Simulation summary

PET-MAD-S 1.6 (machine-learned potential) run on NbHfSi2C4 [P3m1, No. 156], +1.5% uniaxial strain along [0001] finished: E_strained − E_unstrained = 1.847 meV per atom, uniaxial stress (+ tensile, − compressive) = 3.188 GPa
PET-MAD-S 1.6+D3(BJ) (machine-learned potential) run on PtHfS4 [P2/m, No. 10], +1.5% uniaxial strain along [100] finished: E_strained − E_unstrained = 0.431 meV per atom, uniaxial stress (+ tensile, − compressive) = 0.434 GPa
r²SCAN run on Pb2SnSeTe2 [P-3m1, No. 164], -1.2% uniaxial strain along [11-20] finished: E_strained − E_unstrained = 0.814 meV per atom, uniaxial stress (+ tensile, − compressive) = -0.658 GPa
GGA-PBEsol run on In2PAs [Pmm2, No. 25], +3% biaxial strain in the (001) plane finished: E_strained − E_unstrained = 10.81 meV per atom, direction-averaged in-plane stress σip (positive for tension) = 2.139 GPa
GGA-PBEsol run on Sc5Y2N7 [R-3m, No. 166], -1.5% biaxial strain in the (0001) plane finished: E_strained − E_unstrained = 8.005 meV per atom, direction-averaged in-plane stress σip (positive for tension) = -7.019 GPa
GGA-PBE run on Ga2O3 [R-3, No. 148], -1.2% uniaxial strain along [0001] (remark: doubtful: it includes the strain energy of another functional's geometry) finished: E_strained − E_unstrained = 3.809 meV per atom
GGA-PBEsol run on ScMgKN2 [P-4m2, No. 115], +2.4% uniaxial strain along [001], other dimensions held finished: E_strained − E_unstrained = 2.227 meV per atom, uniaxial stress (+ tensile, − compressive) = 1.548 GPa
PET-OMat-S (machine-learned potential) run on LiLaBi2 [P4/nmm], -0.75% uniaxial strain along [110] finished: E_strained − E_unstrained = 0.447 meV per atom, uniaxial stress (+ tensile, − compressive) = -0.680 GPa
PET-OMat-S (machine-learned potential) run on Pb4S3Se [R-3m], -3% biaxial strain in the (0001) plane, other dimensions held finished: E_strained − E_unstrained = 17.91 meV per atom, direction-averaged in-plane stress σip (positive for tension) = -3.711 GPa
GGA-PBEsol run on TiHfO4 [Pmn21, No. 31], -3.6% biaxial strain in the (010) plane, other dimensions held (remark: doubtful) finished: E_strained − E_unstrained = 22.88 meV per atom
GGA-PBEsol run on Ta2O5 [Pbam, No. 55], +1.2% shear strain between [100] and [010] finished: E_strained − E_unstrained = 0.247 meV per atom, τ = 0.360 GPa
PET-OMat-S (machine-learned potential) run on LiMnAs [P4/nmm], +0.5% biaxial strain in the (001) plane finished: E_strained − E_unstrained = 0.327 meV per atom, direction-averaged in-plane stress σip (positive for tension) = 0.685 GPa
GFN1-xTB (tight binding) run on GaN, +2% uniaxial strain along [1-100] finished: E_strained − E_unstrained = 2.348 meV per atom, uniaxial stress (+ tensile, − compressive) = 2.905 GPa
SevenNet-l3i5 (machine-learned potential) run on Ni2Pd2SiGe3 [Pm, No. 6], +3% biaxial strain in the (001) plane, other dimensions held finished: E_strained − E_unstrained = 21.63 meV per atom, direction-averaged in-plane stress σip (positive for tension) = 7.165 GPa
GGA-PBEsol run on PbSnNb2O6 [P4/mmm], +0.8% biaxial strain in the (100) plane (remark: doubtful) finished: E_strained − E_unstrained = 1.804 meV per atom
MACE-MPA-0 (machine-learned potential) run on MnNa2GeS4 [I-42m, No. 121], -3.6% biaxial strain in the (110) plane finished: E_strained − E_unstrained = 12.97 meV per atom, direction-averaged in-plane stress σip (positive for tension) = -2.800 GPa
DFT-LDA run on marcasite FeS2 [Pnnm, No. 58], -1.5% biaxial strain in the (001) plane finished: E_strained − E_unstrained = 8.151 meV per atom, direction-averaged in-plane stress σip (positive for tension) = -6.599 GPa
MACE-MPA-0 (machine-learned potential) run on Sn3Cu2AuNi6 [P-3m1, No. 164], -1% biaxial strain in the (0001) plane finished: E_strained − E_unstrained = 2.428 meV per atom, direction-averaged in-plane stress σip (positive for tension) = -2.828 GPa
GGA-PBE run on Ti2Si3C5 [P3m1], +2.4% uniaxial strain along [1-100] finished: E_strained − E_unstrained = 6.270 meV per atom, uniaxial stress (+ tensile, − compressive) = 7.363 GPa
GGA-PBE run on InSc7N8 [P2/m, No. 10], -3.6% uniaxial strain along [001], other dimensions held finished: E_strained − E_unstrained = 20.04 meV per atom, uniaxial stress (+ tensile, − compressive) = -15.17 GPa
EAM (force field) run on Au [Fm-3m], -0.8% biaxial strain in the (001) plane finished: E_strained − E_unstrained = 0.647 meV per atom, direction-averaged in-plane stress σip (positive for tension) = -0.802 GPa
GGA-PBEsol run on α-cristobalite SiO2 [P41212, No. 92], +2% uniaxial strain along [001], other dimensions held finished: E_strained − E_unstrained = 0.466 meV per atom, uniaxial stress (+ tensile, − compressive) = 0.862 GPa
GFN1-xTB (tight binding) run on Ga4PN3 [P-43m, No. 215], +2% biaxial strain in the (111) plane finished: E_strained − E_unstrained = 6.470 meV per atom, direction-averaged in-plane stress σip (positive for tension) = 3.326 GPa
PBE+D3(BJ) run on GaIn3Se4 [P3m1, No. 156], -2% biaxial strain in the (0001) plane finished: E_strained − E_unstrained = 6.674 meV per atom, direction-averaged in-plane stress σip (positive for tension) = -1.816 GPa